Calculated properties

Crystal	Symmetry	Case	Functional	Density of states within about 0.4 eV of the Fermi energy [states/eV per atom]	max. atomic spin moment ms [μB]
monoclinic PtPd4Mn	C2/m	+2% (001) biaxial strain	mTASK	0.906	4.438